Calculated properties

HSE06 hybrid DFT run on sapphire (aluminum oxide), In substitutional on Al, charge -1, spin 1/2, about C3 symmetry, nucleus: Al with 6 O at 1.82 to 1.99 Å, 3.74 Å from the atom with the most spin, mean of 3 alike (remark: this charge is never the stable one) finished: ²⁷Al C_Q = -3.61 MHz, asymmetry of the EFG tensor = 0.81, ∫(ρ↑ − ρ↓) dV over the atom's Voronoi cell = 0.001 electrons, s-projected spin magnetization within the atom's PAW sphere = 0.001 electrons
PBEsol on HSE06 geometries run on wurtzite aluminum nitride, As substitutional on N, charge +3, spin 1/2, about C1 symmetry, nucleus: Al with 3 N at 1.83 to 1.87 Å and 1 As at 2.28 Å, 2.28 Å from the atom with the most spin finished: ²⁷Al C_Q = 11.0 MHz, ∫(ρ↑ − ρ↓) dV over the atom's Voronoi cell = 0.004 electrons